DFT results

According to AM05, NaHClBr (Cm) has a mean electron mass of 0.43 electron masses.
According to HSE, beta-Bi₂Ti₄O₁₁ (-1% (001) biaxial strain) has a longest distance from Bi to its first shell of neighbours of 2.435 Å and a strain normal to the (001) plane of 0.965 %.
At the GGA-PBEsol level, CsK2Au3Bi2 (R-3m) shows a mean electron mass of 0.15 electron masses.
According to HSE, AgInGa₄S₄Se₄ (P-42m) has a volume of 24.5 Å³ per atom.
At the r²SCAN level, Sr₃Be₃SbAs₂H₃ (R3) shows a mean electronic relative permittivity of 8.032 and a long-wavelength refractive index (mean over directions) of 2.834.
According to GGA-PBEsol, NiAuIn2 (R3m) has an elastic constant C44 of 9.69 GPa.
According to r2SCAN+D3(BJ), NaO₂Cl (C2/c) (under uniaxial strain of +0.5% in the [001] direction) has an energy relative to the unstrained cell of 0.063 meV/atom and a uniaxial stress, positive in tension of 0.284 GPa.
Measurements on AlN (P63mc) find a transverse speed of sound of 6.27 km/s (ceramic, density 3.23 g/cm3) and a Debye temperature of 970 K (300 K). At the PET-OMAD-S (machine-learned potential) level, AlN (P42/mnm) shows a transverse speed of sound in a polycrystal of 5.429 km/s and an elastic Debye temperature of 812.7 K.
At the GGA-PBEsol level, InGa₅Al₂P₈ (R3m) shows a lowest optical phonon at the zone centre (negative if imaginary) of 36.04 cm⁻¹.
At the GGA-PBEsol level, KTlAgTaSe₄ (I222) shows a hole mass (harmonic mean over directions) of 0.800 m_e.
According to SevenNet-0 (machine-learned potential), Sr₂B₂S₅ (P1) has a bulk modulus of 24 GPa.
At the GGA-PBEsol level, Ag₂CuAsTe₄ (I-4) shows an energy of formation of 0.04 eV per atom.
At the GGA-PBEsol level, K₂CaTiS₄ (P2/m) shows a lowest optical phonon at the zone centre (negative if imaginary) of -139.8 cm⁻¹.
At the HSE06+D3 level, C₂INO (P-1) shows a density of 2.615 g/cm³, a mean distance to the nearest neighbour of 1.360 Å, a lattice constant a of 4.376 Å, a lattice constant b of 7.187 Å, a lattice constant c of 7.992 Å and a mean distance from the I site to its first shell of neighbours of 2.105 Å.
At the HSE level, CuAgB₂S₂Se₂ (C2) shows a theoretical band gap of 2.64 eV.
At the PET-OMAD-S (machine-learned potential) level, Al₃As₂Sb (Cmc2₁) (remark: without LO-TO splitting) shows a top optical phonon of 359 cm⁻¹.
According to GGA-PBEsol, Zn5S4Te (P3m1) has an energy of formation of -0.69 eV per atom.
At the r²SCAN level, TaW₄Mo (Cmm2) shows a resistivity at 300 K of 6.1 μΩ cm.
At the HISS level, SrAg₅ (F-43m) (pressurized to 1 GPa) shows a theoretical band gap of 0.00 eV.
According to rSCAN, Mg3STe2 (P-3m1) (-1% biaxial strain in the (10-10) plane) has a theoretical band gap of 0.91 eV.
According to PET-OMAD-S (machine-learned potential), SiTeS (I2₁2₁2₁) has a shear modulus (Hill average) of 16.02 GPa, a Young's modulus (Hill average) of 38.27 GPa, a highest zone-centre vibration of the computed cell of 492.6 cm⁻¹, a Poisson's ratio (Hill average) of 0.194, a longitudinal speed of sound in a polycrystal of 3.328 km/s and a transverse speed of sound in a polycrystal of 2.050 km/s.
According to r²SCAN, TlInS (Cmcm) (-1.6% biaxial strain in the (001) plane) (remark: without LO-TO splitting) has a top optical phonon of 223 cm⁻¹.
At the HSE level, ZnYSn₂ (I4/mmm) shows a density of states within about 0.2 eV of the Fermi level of 0.332 states/eV per atom and a mean Fermi velocity of 9.696 10⁵ m/s.
At the r2SCAN+D3(BJ) level, In2Si2Te3S3 (Cm) shows a mean electron mass of 0.33 electron masses.